DFT results

Task: estimate the SOGGA result for Hf2TiTe6 in C2/m, monoclinic (biaxially strained by +1% in the (100) plane).
Answer: density of states N(E) averaged over approximately EF ± 0.2 eV 0.351 states/eV per atom

Task: estimate the OFR2 result for ordered Zr0.5Ti0.5S0.5Se1.5 in Pm, monoclinic (+1% axial strain in the [001] direction).
Answer: density of states N(E) averaged over approximately EF ± 0.2 eV 0.076 states/eV per atom

Q: What does BEEF-vdW give for Rh2Ni3 in Immm, orthorhombic (biaxially strained by +1.5% in the (001) plane)?
A: The density of states N(E) averaged over approximately EF ± 0.2 eV is 1.627 states/eV per atom and the spin polarization near the Fermi level is -21.72 %.

Task: estimate the r2SCAN result for Nb2Al3 in Cmcm, orthorhombic.
Answer: density of states N(E) averaged over approximately EF ± 0.2 eV 0.550 states/eV per atom

Q: What does r2SCAN give for Y4LuSb5 in I4/m, tetragonal?
A: The density of states N(E) averaged over approximately EF ± 0.2 eV is 0.114 states/eV per atom.

Task: estimate the HSE06 result for ScAuSn in P-62m.
Answer: density of states N(E) averaged over approximately EF ± 0.2 eV 0.283 states/eV per atom

Q: What does SCAN+rVV10 give for Ta2W4Mo in R-3m, rhombohedral?
A: The density of states N(E) averaged over approximately EF ± 0.2 eV is 0.384 states/eV per atom.

Task: estimate the PBEsol result for Ru2Rh3Ag3 in Pmm2.
Answer: density of states N(E) averaged over approximately EF ± 0.2 eV 1.498 states/eV per atom, spin polarization near the Fermi level -1.46 % and largest on-site spin moment 0.257 μ_B

Task: estimate the PBEsol result for TiCo7 in P-6m2, hexagonal (biaxially strained by +0.75% in the (0001) plane) (remark: doubtful).
Answer: density of states N(E) averaged over approximately EF ± 0.2 eV 1.090 states/eV per atom, spin polarization near the Fermi level -55.66 %, largest on-site spin moment 1.497 μ_B, strain energy 1.669 meV/atom and mean in-plane normal stress in the tension-positive convention 3.248 GPa

Task: estimate the PBEsol result for Ga3Al2N4P in R3m, rhombohedral (-1.2% axial strain in the [0001] direction).
Answer: density of states N(E) averaged over approximately EF ± 0.2 eV 0.061 states/eV per atom, strain energy 1.791 meV/atom and σ_uniaxial (tensile > 0) -3.833 GPa

Task: estimate the vdW-DF2 result for NbGe2 in I4/mmm (-1.5% biaxial strain in the (001) plane).
Answer: density of states N(E) averaged over approximately EF ± 0.2 eV 0.357 states/eV per atom, Fermi-surface average of vF 6.253 10⁵ m/s, strain energy 6.413 meV/atom and mean in-plane normal stress in the tension-positive convention -3.708 GPa

Q: What does PBEsol give for Ag4Au4Al in Cm?
A: The density of states N(E) averaged over approximately EF ± 0.2 eV is 0.306 states/eV per atom.